When rhombohedral K4SeTe in R-3m is calculated with HLE16 (remark: doubtful), the harmonic average of the effective mass of holes over crystal directions is 4.030 m0. We ran PET-MAD-S 1.6 (machine-learned potential) on tetragonal MoTa2W3 in P4/mmm and found that its wavenumber of the lowest-lying optical phonon at the Brillouin zone centre (negative if imaginary) is 72.80 cm^-1. We ran HSE06 hybrid DFT on WAg2Ni in Pmmm and found that its ΔHf is 0.76 eV/atom. When MoN2 in P63/mmc (at 5 GPa) is calculated with mBEEF, the atomic volume is 9.2 Å³ per atom.